When a free-standing (101) film of 5 cation layers cut from tetragonal (P42/nmc) HfO2 (indexed on a 3.6 × 3.6 × 5.2 Å cell, with 1 H2O taken up on each face per 45 Å² cell) is calculated with r2SCAN+rVV10 (remark: not checked against measurements), the layer-resolved ECoN averaged over both slab faces, cation layer 1 from the surface is 5.9, the layer-resolved ECoN averaged over both slab faces, cation layer 2 from the surface is 6.8 and the layer-resolved ECoN averaged over both slab faces, cation layer 3 from the surface is 6.8.
We ran r2SCAN+rVV10 on a free-standing (001) slab of monoclinic (P21/c) Hf0.5Zr0.5O2 with 6 cation layers (Hf and Zr in alternate planes, with 1 × (3 O replaced by 2 N) on each face per 27 Å² cell) (remark: not checked against measurements) and found that its cation layer 1 effective coordination number (layers numbered from the higher-vacuum-level side) is 4.9, its cation layer 2 effective coordination number (layers numbered from the higher-vacuum-level side) is 5.7, its cation layer 3 effective coordination number (layers numbered from the higher-vacuum-level side) is 6.8, its cation layer 4 effective coordination number (layers numbered from the higher-vacuum-level side) is 6.8, its cation layer 5 effective coordination number (layers numbered from the higher-vacuum-level side) is 5.9 and its cation layer 6 effective coordination number (layers numbered from the higher-vacuum-level side) is 4.9.
When a vacuum-separated ZrO2 (110) slab containing 6 cation planes and constructed from the tetragonal structure (space group P42/nmc) (indexed on a 3.6 × 3.6 × 5.2 Å cell, with 1 × (3 O replaced by 2 N) on each face per 26 Å² cell) is calculated with r2SCAN+rVV10 (remark: not checked against measurements; it may have no barrier to the lower form; only metastable), the cation layer 1 effective coordination number (layers numbered from the higher-vacuum-level side) is 4.9, the cation layer 2 effective coordination number (layers numbered from the higher-vacuum-level side) is 6.3, the cation layer 3 effective coordination number (layers numbered from the higher-vacuum-level side) is 6.9, the cation layer 4 effective coordination number (layers numbered from the higher-vacuum-level side) is 6.7, the cation layer 5 effective coordination number (layers numbered from the higher-vacuum-level side) is 6.2 and the cation layer 6 effective coordination number (layers numbered from the higher-vacuum-level side) is 4.8.